Computed values

OH-terminated α-cristobalite SiO2(101) (4.9 single silanols/nm²), etch step (*NH)(*O)2SiF + HF(g) + H2O(g) → (*O)2SiF2···*NH2 + H2O(g) (HF adding across the Si-N back bond, with H2O as the proton's relay; NH in place of one of the site's O neighbours), lateral cell area of 1.63 nm² by HSE06-D3(BJ)//r2SCAN+rVV10 (remark: not checked against measurements) → pre-reaction coadsorption energy of both molecules, negative when bound -1.14 eV, reaction energy from the separated reactants to the separated products -0.44 eV, reaction energy from the separated reactants to the adsorbed products, before desorption -0.90 eV, ΔE_des of the gaseous product 0.46 eV